When the lithium copper tantalum telluride LiCu5Ta2Te8 (P-4m2) is calculated with r2SCANh, the density ρ is 6.33 g cm⁻³ and the decomposition energy (negative if stable) is 57 meV/atom.